Calculated properties

A (100)-oriented film of IrY2Si2 (thickness: approx. 13 Å, indexing: ordered cell, substitution: Lu for outermost Y) was studied in hybrid DFT (HSE06), where its density of states within about 0.2 eV of the Fermi level equals 0.447 states/eV per atom.